First-principles data

Rb on Cd's site in RbCdCl3 (Pnma) (in the growth that favours it most) was studied in r2SCAN+rVV10 with HSE06 band edges (remark: further charges may be stable), where its defect formation energy at mid-gap equals 0.98 eV.
Within DFT-r2SCAN, a configurationally random alloy of Hf₀.₇₅Zr₀.₂₅O₂ (No. 61) is found to have a formation energy of -3.8 eV atom⁻¹.
Within DFT-HSE06, a Fe_Mg center in β-magnesium molybdate (Wyckoff 4i, at 0.2 0 0.36 in direct coordinates) is found to have a (+/0) charge transition level above the VBM of 2.72 eV and a (+/0) charge transition level below the CBM of 2.48 eV.
Within r2SCAN+rVV10 with HSE06 band edges, a Se_Hg center in MgHg₂Se₃ (No. 44) (remark: further charges may be stable) is found to have a zero-phonon transition energy for electron capture by the q = +1 defect of 0.61 eV, a dFC (electron capture, initial charge state +1) of 0.55 eV, a ⟨ħω⟩ (e⁻ capture, initial q = +1) of 19 meV, a Huang–Rhys factor (lower bound) for electron capture in the +1 charge state of 29.6 and a classical barrier for nonradiative electron capture in the +1 charge state of 0.00 eV.
Within DFT-HSE06, a Ni_V center in BaV₈O₂₁ (No. 2) (Wyckoff 2i, at 0.46 0.18 0.08 in direct coordinates) (remark: further charges may be stable) is found to have a (3+/2+) charge transition level above the VBM of 1.12 eV, a (3+/2+) charge transition level below the CBM of 1.30 eV, a (2+/+) charge transition level above the VBM of 1.30 eV, a (2+/+) charge transition level below the CBM of 1.11 eV, a (+/-) charge transition level above the VBM of 1.45 eV and a (+/-) charge transition level below the CBM of 0.96 eV.
Within DFT-HSE06, a Sb_S center in Ca₂Sb₂S₅ (No. 14) (4e (0.12, 0.19, 0.06)) is found to have a (2+/+) charge transition level above the VBM of 0.08 eV, a (2+/+) charge transition level below the CBM of 2.06 eV, a (+/0) charge transition level above the VBM of 0.62 eV, a (+/0) charge transition level below the CBM of 1.52 eV, a (0/-) charge transition level above the VBM of 0.91 eV and a (0/-) charge transition level below the CBM of 1.23 eV.
Interstitial Er in KErO2 (R-3m) was studied in r2SCAN with HSE06 band edges (remark: further charges may be stable), where its PL band width W(300 K) for hole capture by the +2 state equals 0.67 eV.
Within DFT-r2SCAN, the (101̄1) surface of Sc₂(HPO₃)₃ (No. 176) (top layer H, then O and ScPO₂, from the bulk band edges) is found to have an electron affinity χ of 2.4 eV.
Within DD-RSH-CAM, a Zr_Y center in Rb₂TbYO₄ (No. 164) (remark: further charges may be stable; 4f levels left out) is found to have a (+/0) charge transition level above the VBM of 6.14 eV and a (+/0) charge transition level below the CBM of 0.78 eV.
The Ca_Hf–Ba_Hf complex in monoclinic hafnium oxide (No. 14) was studied in DFT-r2SCAN, where its lowest energy found relative to the nearest-neighbour configuration for defects 4.54 Å apart in charge state -4 equals -0.05 eV.
Within DFT-r2SCAN, the (121) surface of GdAlO3 (Imma) (ending in 2 O over O, from the bulk band edges) is found to have an IP of 7.1 eV.
The (021) surface of LiBS₂O₈ (No. 7) (top layer half a layer of O, then O, O (out of 3 O) and 2 O, from the bulk band edges) was studied in DFT-HSE06, where its electron affinity χ equals 1.9 eV.